DFT (r2SCAN) predicts that kaliochalcite (KCu2H3S2O10) has an energy offset ΔE to the next same-spin valence band of 0.34 eV.

r²SCAN+U gives CrVO4-type iron vanadate an energy offset ΔE to the next same-spin valence band of 0.10 eV.

r²SCAN+rVV10 gives C15H13NiS4 (P-1) an energy offset ΔE to the next same-spin valence band of 0.66 eV.

r²SCAN+rVV10 gives Cs2MgNp2Se6 (C2/m) an energy offset ΔE to the next same-spin valence band of 0.00 eV.

r²SCAN+U+rVV10 predicts that Rb3NaMn2Cl8 (P-3m1) has an energy offset ΔE to the next same-spin valence band of 0.01 eV.

r²SCAN+rVV10 gives CsMnNpS3 (P2_1/m) an energy offset ΔE to the next same-spin valence band of 0.41 eV.

r²SCAN+U predicts that Na3Sc3CrO8 (R-3m) has an energy offset ΔE to the next same-spin valence band of 0.03 eV.

r²SCAN+U gives Ni2PdO4 (Cmmm) an energy offset ΔE to the next same-spin valence band of 0.28 eV.

DFT (r2SCAN) gives Sr2CmO4 (Pbam) an energy offset ΔE to the next same-spin valence band of 0.00 eV.

r²SCAN+U gives LiGdUF8 (I-4) an energy offset ΔE to the next same-spin valence band of 0.08 eV and an energy separation between the spin-up and spin-down valence-band maxima of 2.97 eV.

DFT (r2SCAN) gives Y2NpN4 (Pbam) an energy offset ΔE to the next same-spin valence band of 0.00 eV.

DFT (r2SCAN) predicts that Ba3AgSi2O8 (C2/m) has an energy offset ΔE to the next same-spin valence band of 0.08 eV.

DFT (r2SCAN) gives CaTi2IrO8 (Cmmm) an energy offset ΔE to the next same-spin valence band of 0.32 eV.

r²SCAN+rVV10 predicts that Tl3Pu3TiS8 (R-3m) has an energy offset ΔE to the next same-spin valence band of 0.01 eV.

r²SCAN+U predicts that Li3Ni2(CO3)4 (P1) has an energy offset ΔE to the next same-spin valence band of 0.69 eV.

r²SCAN+rVV10 gives C20H12CuN2O4 (C2/c) an energy offset ΔE to the next same-spin valence band of 0.00 eV and an energy separation between the spin-up and spin-down valence-band maxima of 0.45 eV.